## ordered Mg₀.₅Zn₂.₅Au (Immm)
r²SCAN results
optical reflectivity R at 450 nm: 73 %
optical reflectivity R at 550 nm: 76 %
optical reflectivity R at 633 nm: 77 %
optical reflectivity R at 650 nm: 77 %

## TiNiAl₂ (P4/mmm)
r²SCAN results
optical reflectivity R at 450 nm: 47 %
optical reflectivity R at 550 nm: 50 %
optical reflectivity R at 633 nm: 55 %
optical reflectivity R at 650 nm: 55 %

## TaRu₃Ga₂ (P4/mmm)
r²SCAN results
optical reflectivity R at 450 nm: 51 %
optical reflectivity R at 550 nm: 50 %
optical reflectivity R at 633 nm: 48 %
optical reflectivity R at 650 nm: 48 %

## La₇Co₂Sn₃ (Cmmm)
r²SCAN results
optical reflectivity R at 450 nm: 50 %
optical reflectivity R at 550 nm: 52 %
optical reflectivity R at 633 nm: 52 %
optical reflectivity R at 650 nm: 52 %

## Sc₄RhPd₂Ag (R3̄m)
r²SCAN results
optical reflectivity R at 450 nm: 23 %
optical reflectivity R at 550 nm: 45 %
optical reflectivity R at 633 nm: 52 %
optical reflectivity R at 650 nm: 54 %

## SrF (strontium monofluoride) (Fddd)
r²SCAN results
optical reflectivity R at 450 nm: 29 %
optical reflectivity R at 550 nm: 46 %
optical reflectivity R at 633 nm: 56 %
optical reflectivity R at 650 nm: 57 %

## Ti₂Ni₂GeSb (I4̄2d)
r²SCAN results
optical reflectivity R at 450 nm: 53 %
optical reflectivity R at 550 nm: 50 %
optical reflectivity R at 633 nm: 49 %
optical reflectivity R at 650 nm: 48 %

## CaPd₆Bi (P4/mmm)
r²SCAN results
optical reflectivity R at 450 nm: 58 %
optical reflectivity R at 550 nm: 60 %
optical reflectivity R at 633 nm: 61 %
optical reflectivity R at 650 nm: 61 %

## MgAgGa₁₄ (P4/mmm)
r²SCAN results
optical reflectivity R at 450 nm: 91 %
optical reflectivity R at 550 nm: 91 %
optical reflectivity R at 633 nm: 91 %
optical reflectivity R at 650 nm: 91 %

## Nb₂Ru₅SiB₂ (P4/mbm)
r²SCAN results
optical reflectivity R at 450 nm: 52 %
optical reflectivity R at 550 nm: 55 %
optical reflectivity R at 633 nm: 54 %
optical reflectivity R at 650 nm: 54 %

## Pd₁₅Sn₄Te (P4/mmm)
r²SCAN results
optical reflectivity R at 450 nm: 63 %
optical reflectivity R at 550 nm: 67 %
optical reflectivity R at 633 nm: 66 %
optical reflectivity R at 650 nm: 66 %

## Y₂PSe (R3̄m)
r²SCAN results
optical reflectivity R at 450 nm: 24 %
optical reflectivity R at 550 nm: 16 %
optical reflectivity R at 633 nm: 9 %
optical reflectivity R at 650 nm: 9 %

## CaAg₂Zn₃ (P6/mmm)
r²SCAN results
optical reflectivity R at 450 nm: 56 %
optical reflectivity R at 550 nm: 74 %
optical reflectivity R at 633 nm: 77 %
optical reflectivity R at 650 nm: 78 %

## Sr₂CaZn₆ (P6/mmm)
r²SCAN results
optical reflectivity R at 450 nm: 66 %
optical reflectivity R at 550 nm: 66 %
optical reflectivity R at 633 nm: 74 %
optical reflectivity R at 650 nm: 78 %

## Nb₂Co₂Pd (P4/mbm)
r²SCAN results
optical reflectivity R at 450 nm: 57 %
optical reflectivity R at 550 nm: 54 %
optical reflectivity R at 633 nm: 55 %
optical reflectivity R at 650 nm: 55 %

## YPt5Sn2 (Immm)
r²SCAN results
optical reflectivity R at 450 nm: 50 %
optical reflectivity R at 550 nm: 53 %
optical reflectivity R at 633 nm: 55 %
optical reflectivity R at 650 nm: 55 %